Compound & Symmetry & System & Method & D(E) averaged from about 0.4 eV below to about 0.4 eV above E_F [states/eV per atom] & Spin polarization near the Fermi level [%] & Maximum local spin moment [μB] \\
\hline
Ti2FeIr2PdZnGa & I2_12_12_1 & uniaxial [100] strain of +2.4% & vdW-DF2 & 0.472 & 6.07 & 0.123 \\